Calculated properties

Formula	System	Theory	Remark	Result
zinc-blende AlSb	magnesium at an interstitial site, q = +2	PBEsol (partly with r2SCAN force constants) + T-matrix	not checked against measurements; the defect's scattering is probably a little low; a charged defect's resonance can depend on the cell's size	lowest-lying phonon scattering resonance frequency, phase-shift derived, sharp or broad 2.9 THz
clean (10-10)-oriented AlN surface	surface Al atom (bonded to 3 N, and to N of the adsorbate; 0.1 Å above the adsorbate-free surface's top heavy atom) beside reacted HfCp(NMe2)3 (split into C9H17HfN2 (on Al and N) and C2H6N (on Al)), at a coverage of 0.59/nm²	r2SCAN ΔSCF on r2SCAN+rVV10 geometries	its lab check passed, but had no case like this; other products may be lower	Al 2p3/2 BE shift from the substrate signal -0.28 eV; initial-state contribution to the substrate-referenced aluminum 2p3/2 binding-energy shift -0.39 eV; final-state component of the Al 2p3/2 CLS (referenced to the substrate line) 0.11 eV